At the DD-PBE0 on HSE06 geometries level, the vacancy–Ba complex (V_O–Ba_Hf) in monoclinic HfO2 (charge +1, spin 1/2, on the O site with 3 Hf at a mean 2.08 Å, about C1 symmetry, nucleus: Hf with 7 O at 2.06 to 2.25 Å, 3.39 Å from the atom with the most spin) (remark: this charge is never the stable one; the isotropic part lacks core polarization) shows an A_iso(¹⁷⁷Hf) of -5.60 MHz and a ¹⁷⁷Hf anisotropic hyperfine parameter b (A∥ = a + 2b) of -0.12 MHz.